harmonic transition-state theory on r2SCAN+rVV10//rev-vdW-DF2 run on SiH2Cl2* → SiH2Cl* + Cl* on Co/Si-terminated CoSi(100) with 0.6 iPr-dad per nm², 1.56 nm² cell, iPr-dad: 1,4-diisopropyl-1,4-diazabutadiene (remark: the same calculation in rev-vdW-DF2 missed its lab check on clean surfaces' barriers; the barrier may be far too high, as the path may not begin at the reactant's lowest pose; the slab's lower magnetic state isn't used) finished: log10 of the reaction probability per collision from the gas (300 °C, if the layer doesn't block it) = 0.0
HSE run on MgO (Fm-3m), Sc_Mg–H_i pair, lowest-energy configuration for each charge state (remark: the pair may not be bound; not checked against measurements) finished: transition level above the valence band top at a hydrostatic volume change of -1.5% (+2/0) = 4.018 eV, transition level above the valence band top at a hydrostatic volume change of +1.5% (+2/0) = 4.010 eV, transition level above the valence band top at -2% biaxial strain in the (001) plane in the most favourable orientation (+2/0) = 3.958 eV, transition level above the valence band top at +2% biaxial strain in the (001) plane in the most favourable orientation (+2/0) = 3.973 eV, transition level above the valence band top at -1% strain under uniaxial stress along [110] in the most favourable orientation (+2/0) = 3.991 eV, transition level above the valence band top at +1% strain under uniaxial stress along [110] in the most favourable orientation (+2/0) = 3.977 eV
optB88-vdW//rev-vdW-DF2 run on the reaction CH3O* → CH3* + O* on Co/Si-terminated CoSi2(110) (remark: the same calculation in rev-vdW-DF2 missed its lab check) finished: activation barrier from the adsorbed reactant = 1.22 eV
B3LYP-D4/C-PCM run on the fourth intermediate in the aqueous cleavage of the Si-N bond of SiF3-N(SiH3)2 (a cluster model of silicon nitride) by HF, 6 further explicit waters, etchant at 1 mol/L, associative path; at this point: adduct finished: Si-N distance (bond to the leaving group) = 2.015 Å, Si-O distance (new bond) = 1.751 Å, angle between the new bond and the bond to the leaving group = 88 degrees
DD-r2SCAN run on corundum (Al2O3), Tc_Al, spin-polarized, total moment 2 μB at charge state 0 and 1 μB at charge state -1 (remark: such values missed their lab check) finished: vertical emission energy if radiative (electron capture at charge 0) = 2.46 eV, vertical photoionization energy (electron release from charge -1) = 4.73 eV, vertical emission energy if radiative (hole capture at charge -1) = 5.42 eV, vertical photoionization energy (hole release from charge 0) = 7.69 eV
GGA-PBEsol run on W (Im-3m), step along [0-11] (that of faces tilted towards (100)) on the (211) surface, unreconstructed, one layer high, from the vicinal (12 5 5) surface with terraces 15.5 Å wide finished: lowering of the step energy by relaxation (per period) = -6 meV, number of missing neighbours per period (within 3.28 Å, beyond the terraces') = 0.67, step period = 4.46 Å, step height = 1.29 Å
r2SCAN+rVV10//rev-vdW-DF2 run on reaction AlCl* + H* → Al* + HCl* on Al-terminated D023-ZrAl3(110) (remark: this method puts whole depositions too far uphill) finished: reaction energy (each species adsorbed separately) = 1.69 eV
harmonic transition-state theory on RPBE//rev-vdW-DF2 run on Al(CH3)2Cl* dissociation to Al(CH3)2* and Cl* on the Al/Rh-terminated RhAl(110) surface at a preadsorbed CH2CHCH2 coverage of 3.0 nm⁻², 1.01 nm² of surface per periodic cell (remark: may be too fast, as any rise to the separated fragments isn't counted) finished: log10 of the forward rate constant in s⁻¹ (200 °C) = 4.2, log10 of the forward rate constant in s⁻¹ (300 °C) = 5.7, log10 of the forward rate constant in s⁻¹ (400 °C) = 6.8, log10 of the reaction probability per collision from the gas (300 °C, if the layer doesn't block it) = -13.8
RPBE on rescaled rev-vdW-DF2 geometries run on interstitial S in the subsurface of Si/Ti-terminated Ti5Si3(0001), S areal density 2.1 nm⁻², energetically preferred site between 2.15 and 4.3 Å deep (remark: the same calculation in rev-vdW-DF2 missed its lab check on pure metals) finished: absorption energy (S taken from gaseous H2S minus H2, negative if exothermic) = -2.30 eV, energy relative to S on the surface = 0.37 eV
r2SCAN+rVV10 run on GeSe in the amorphous state, reaction Ge-Ge + NH3 → Ge-NH2 + H-Ge of one molecule with one Ge-Ge bond, at one 2.64 Å bond picked as typical, with the attacked Ge bonded to 2 Se and 1 Ge, and the leaving Ge to 2 Se and 2 Ge at angles of 109°, 111° and 131° to the bond, before the molecule comes (remark: a learned potential made the glass) finished: Bader charge of the attacked Ge = 0.62 e, Bader charge of the leaving Ge = 0.46 e
r2SCAN+rVV10 run on monoclinic HfO2(-111) hydroxylated to 2.3 terminal OH/nm² and 2.3 bridging OH/nm², reaction O-H* + BH3 → O-BH2* + H2 (first ligand exchange), calculated in a cell of 1.31 square nanometers (remark: not checked against measurements; other bonds change too) finished: reaction energy (from the separated reactants to the separated products) = -2.21 eV, reaction energy (from the separated reactants to the adsorbed products, before desorption) = -2.42 eV, desorption energy of the gaseous product = 0.20 eV
RPBE//r2SCAN+rVV10 run on monolayer H-terminated Si(110) (one H per top Si atom) after uptake of a further 9.6 H atoms per nm², removal of one surface atom as SiH4(g), simulation cell with a 1.25 nm² cross-section parallel to the surface (remark: not checked against measurements; a rebuilt layer, which a real surface needn't reach; an upper bound) finished: removal energy (at the easiest site found, with any ligands taken from the surface) = 0.77 eV
r2SCAN+rVV10 run on one rhodium atom adsorbed on the bare (001) face of β-phase Mo2N (remark: this method missed its lab check on metal adatoms; the slab's magnetism may be an artefact) finished: adsorption energy from the free atom (negative if bound) = -5.146 eV
r2SCAN+rVV10 run on wurtzite AlN:Mg,Hf (12.5 cation% Mg, 12.5 cation% Hf, dopants filling adjacent basal cation planes sequentially), zero stress, Al36Mg6Hf6N48 supercell, lowest-energy unconstrained polarization switching path found for 48 formula units finished: volume per cation site (at the transition state) = 22.86 Å³, c/a ratio (at the transition state) = 1.644, theoretical band gap (at the transition state) = 2.8 eV
r²SCAN run on amorphous In-Ga oxide (In:Ga = 1:1), Ga atom (neighbours O at 1.81, 1.83, 1.84 and 1.89 Å; nearest metal In at 2.97 Å; 2.3 Å from the defect) at an O vacancy (charge +2; the missing O was bonded to 1 In and 2 Ga; nearest metals Ga at 2.2 Å, Ga at 2.3 Å, In at 2.5 Å, Ga at 2.8 Å and Ga at 3.6 Å) (remark: such values missed their lab check; a learned potential made the glass) finished: quadrupole coupling C_Q of ⁷¹Ga = -21.0 MHz, field-gradient asymmetry η = 0.80
HSE06 ΔSCF on r2SCAN+rVV10 geometries run on clean m-ZrO2(-111), surface O atom (bonded to 3 Zr, and to Mg of the adsorbate; 0.6 Å below the adsorbate-free surface's top heavy atom; one of 2 alike) beside intact adsorbed MgCp2, at a coverage of 0.75/nm² (remark: its lab check passed, but had no case like this; partly dissociated, with a bond stretched by over 18%) finished: core-level O 1s binding energy (from the vacuum level of the adsorbate-free surface, calibrated to one measured line) = 534.83 eV, core-level O 1s binding-energy shift (relative to the substrate's own line) = -0.35 eV
transition-state theory on RPBE//r2SCAN+rVV10 run on clean InN (11-20), reaction GeH4(g) → GeH3* + H* (dissociative adsorption; GeH3 goes to the N atom and H to the In atom) at two bonded surface atoms (bare In and bare N), cell cross-section 1.40 nm² parallel to the surface (remark: r2SCAN+rVV10 missed its lab check on barriers) finished: log10 of the rate of crossing the barrier in s⁻¹ (from the gas at 1 Torr, per free site, 400 °C) = -4.0, log10 of the rate of crossing the barrier in s⁻¹ (from the gas at 1 Torr, per free site, 550 °C) = -2.8, log10 of the rate of crossing the barrier in s⁻¹ (from the gas at 1 Torr, per free site, 700 °C) = -1.9
r2SCAN+rVV10 run on 2-QL In2S3 film (α-In2Se3 prototype) with AbBcA–BaCcB stacking and an octahedral–octahedral interface, ε_xx = ε_yy = -2%, atomic planes listed from the bottom, A/B/C for anions and a/b/c for cations (remark: not checked against measurements; a layer's own planes slip at some shifts, so it may keep its form only by symmetry) finished: interlayer spacing between the facing atomic planes = 3.029 Å, electrostatic potential step (vacuum above minus below) = 0.8 mV, interlayer shear mode of rigid layers = 14.2 cm-1, interlayer breathing mode of rigid layers = 25.3 cm-1, mean electrostatic potential at the upper layer's atoms minus the lower's = 0.6 mV, electron transfer from the lower layer to the upper = -0.27 ×10¹² cm⁻²
GGA-PBEsol run on TiB2 (P6/mmm), AlB2-type phase, under pure shear stress on (0001) along [1-100] (remark: not checked against measurements) finished: engineering shear strain at the peak stress = 28 %
PBEsol on rescaled r2SCAN geometries run on PtAl2 (Fm-3m), free-standing (110) slab, 1.88 nm thick,, number of atomic layers N = 9 (remark: not checked against measurements) finished: excess energy over the bulk crystal (0 K) = 0.173 eV/atom, excess energy per nominal surface area (0 K) = 1.52 J/m²
B3LYP-D4/C-PCM with no outer waters run on dication [Ir(C2H4NO2)(H2O)4]²⁺ in water, octahedral, singlet, ligand bound by 1 amine N and 1 carboxyl O; ligand, in any protonation state: glycinate finished: bond length from Ir to the ligand's carboxyl O = 2.013 Å, bond length from Ir to the ligand's amine N = 2.047 Å, shortest bond length from Ir to water = 2.066 Å, longest bond length from Ir to water = 2.115 Å
r2SCAN+rVV10 on rescaled rev-vdW-DF2 geometries run on TiN(100) with one Ti at 0.2 Å depth replaced by Sb, Sb shifts off the site during geometry optimization (remark: the same calculation in rev-vdW-DF2 missed its lab check on pure metals) finished: substitution energy (Sb taken from gaseous SbH3 minus 3/2 H2, Ti returned to solid Ti) = 3.10 eV, segregation energy (from the like site 4.2 Å deep, negative if this site is favored) = -4.07 eV
r2SCAN-D4/SMD//B3LYP-D4 with 12 explicit outer waters run on the aqueous equilibrium [Hf(C3H2O4)(OH)4]²⁻ + C3H4O4 ⇌ [Hf(C3H2O4)2(OH)2]²⁻ + 2 H2O, ligand, in any protonation state: malonate (remark: not checked against measurements, and ωB97M-V/SMD's mean absolute error on binding constants is 2.5 log units) finished: log10 of the equilibrium constant at 25 °C = 7.6
RPBE on r2SCAN geometries run on SiO2, struck O lattice atom, low-quartz structure, struck atom bound to 2 Si, 0 K box of 180 atoms, launched with 51.4 eV of kinetic energy at one neighbour ca. 3° off their bond line, 3° off a direct hit on a bonded atom and 71° off the c axis, Si lying 1.6 Å ahead at a lateral offset of 0.1 Å, one simulation (remark: not checked against measurements) finished: energy stored in the relaxed damage = 18.74 eV
transition-state theory on RPBE//r2SCAN+rVV10 run on clean GaN (10-10), reaction SiH2Cl2(g) → SiH2Cl* + Cl* (dissociative adsorption; SiH2Cl goes to the Ga atom and Cl to the N atom) at two top atoms that face each other across a trough (bare Ga and bare N), cell cross-section 1.32 nm² parallel to the surface (remark: r2SCAN+rVV10 missed its lab check on barriers; a lower path may exist) finished: log10 of the rate of crossing the barrier in s⁻¹ (from the gas at 1 Torr, per free site, 700 °C) = -14.0, log10 of the rate of crossing the barrier in s⁻¹ (from the gas at 1 Torr, per free site, 900 °C) = -11.3, log10 of the rate of crossing the barrier in s⁻¹ (from the gas at 1 Torr, per free site, 1100 °C) = -9.3
r2SCAN molecular dynamics run on bare Ge(100)-p(2×2) surface with asymmetric dimers, one impact of a neutral 25 eV Ar atom, normal incidence, impact parameter 1.00 Å to Ge (1.6 Å below the top) and 1.57 Å to another Ge (3.0 Å below the top), slab at 0 K, depths below the host's highest atom, negative above it (remark: one trajectory, not a mean) finished: gain in potential energy (at 1.2 fs) = -0.03 eV, gain in potential energy (at 7.1 fs) = 0.02 eV, gain in potential energy (at 13 fs) = 0.37 eV, gain in potential energy (at 19 fs) = 1.86 eV, gain in potential energy (at 25.4 fs) = 5.98 eV, gain in potential energy (at 32.9 fs) = 11.21 eV
r2SCAN on HSE06 geometries run on C (Fd-3m), Ge on C's site next to interstitial C, charge +1, spin 1/2, about C1 symmetry, nucleus: C with 4 C at 1.50 to 1.56 Å, 2.28 Å from the atom with the most spin (remark: in a test radical the isotropic part was over 25% off the all-electron value) finished: isotropic ¹³C hyperfine coupling a = 34.9 MHz, axial ¹³C hyperfine coupling b (A∥ = a + 2b) = 5.16 MHz
ωB97X-D3(BJ) run on gas-phase abstraction MoH2(EtCp)2 + NH2 → MoH(EtCp)2 + NH3 finished: reaction entropy at 298 K and 1 bar = 0.4 J/(mol K), zero-point contribution to the reaction enthalpy = 14.7 kJ/mol
RPBE//rev-vdW-DF2 run on NbBr5 on NbSi2(10-12) with Si termination and an Br precoverage of 6.5 per nm², 1.53 nm² of surface per periodic cell (remark: the same calculation in rev-vdW-DF2 missed its lab check on clean surfaces; the surface itself rearranges) finished: adsorption energy (negative if bound) = 0.42 eV
HSE06 on r2SCAN geometries run on a-InGaO (In:Ga = 3:1), O atom (bonded to 2 In and 1 Ga; 3.00 Å from the defect) at an O vacancy (charge 0; the missing O was bonded to 2 In and 1 Ga; nearest metals In at 1.6 Å, Ga at 1.6 Å, In at 2.3 Å, In at 3.2 Å and Ga at 3.5 Å) (remark: such values missed their lab check; a learned potential made the glass) finished: quadrupole coupling C_Q of ¹⁷O = 5.13 MHz
RPBE//rev-vdW-DF2 run on the reaction Ni(CH2CHCH2)(Cp)* → Ni(CH2CCH2)(Cp)* + H* on Ni-terminated δ-Ni2Si(100) (axes b < a < c) precovered with 1.9 CH2CHCH2 per nm², 1.05 nm² cell (remark: the layer rearranges into a higher form than its reference, and a lower one may exist; close to its periodic image, so may depend on the cell's size; DFT didn't follow the whole path) finished: energy of the transition state relative to the gas-phase reactant = 1.94 eV
PBE0-D3(BJ)//ωB97X-D3(BJ) run on gas-phase protolysis Sc(Me-amd)Cp2 + N2H4 → Sc(Me-amd)(NH2NH)Cp + CpH, Me-amd: N,N'-dimethylacetamidinate (remark: the same calculation in ωB97M-V missed its lab check on transition metals' reaction enthalpies) finished: reaction enthalpy at 298 K = 64.1 kJ/mol